Simulation summary

Compound  Space group  System  Method  Remark  Result
IrCoNi$_2$Al$_4$  #107  -  PET-OMat-S (machine-learned potential)  -  min. optical phonon freq. at Γ (imag. as negative) 127.6 cm⁻¹
ordered Sn$_{0.1875}$Si$_{0.8125}$  #8  neutral vacancy on the Si sublattice (V$_{\mathrm{Si}}$) (site 12 of 13), 48-atom host supercell, Si-rich regime  r²SCAN  doubtful: a label or description may not fit the structure that was computed  formation enthalpy 1.4 eV
KCl$_2$  #12  (010) slab, 4.3 Å thick film  PBEsol  -  E$_{vac}$ − E$_{CBM}$ 3.7 eV
Y5CS5  C2/m  (010) surface, 8.1 Å film  PBEsol  -  surface energy γ 0.7 J/m^2
MgCu$_2$O$_4$  #74  neutral Mg-on-Cu antisite (Mg$_{\mathrm{Cu}}$) (6-fold site), supercell size: 28 atoms  HSE06  doubtful  total spin moment per cell 5.001 Bohr magnetons; highest spin magnetic moment among all atomic sites 0.924 Bohr magnetons
1T-NbS$_2$  #164  -  r²SCAN+D3(BJ)  -  electronic density of states near the Fermi level (within about 0.4 eV) 0.512 states/eV per atom
CaAgBi  P63mc  (10-10) surface, 8.3 Å film  LDA  doubtful: it includes the strain energy of another functional's geometry  surface energy γ 1.0 J/m^2
B19 MoPt  -  (110) slab, 8.1 Å thick film  PBEsol  -  electronic density of states near the Fermi level (within about 0.2 eV) 0.957 states/eV per atom
Ca2CdI6  C2/m  -  r²SCAN+D3(BJ)-ATM  -  heat of formation -1.7 eV atom⁻¹
Pt2SSe3  -  neutral S-on-Pt antisite (next to 1 S and 5 Se) in a sheet, 24-atom cell, from the pure elements  TM  doubtful: it includes the strain energy of another functional's geometry  formation enthalpy 2.1 eV
Ca$_3$Cu$_2$  #127  substitutional Pt on the Cu site (Pt$_{\mathrm{Cu}}$), 1/12 substitution  r²SCAN  -  cell parameter a 7.717 angstrom; lattice constant c 4.368 angstrom; average distance from the dopant site to its nearest neighbor 2.571 angstrom; ΔV$_{atom}$/V$_{atom}$ -0.556 %
WN  Pm-3m  (110) surface, 9.6 Å film  PBEsol  -  electronic density of states near the Fermi level (within about 0.2 eV) 0.430 states/eV per atom
Ti$_2$PdSi$_2$  #12  neutral Si-on-Pd antisite (Si$_{\mathrm{Pd}}$), 30-atom simulation cell, with respect to the elemental phases  r²SCAN+rVV10+SOC  doubtful: it includes the strain energy of another functional's geometry  formation enthalpy 1.3 eV
ordered Sn$_{0.3}$Ge$_{0.3}$Si$_{0.4}$  #44  -  r²SCAN  -  mean interatomic distance between tin and its 4 nearest neighbouring atoms 2.595 angstrom
Mg$_2$HgTe$_3$  #9  -  r²SCAN  -  heat of formation -0.8 eV atom⁻¹
RbMgMnCl$_6$  #5  (100) slab, 13.0 Å thick film  r²SCAN  -  ionization potential 7.2 eV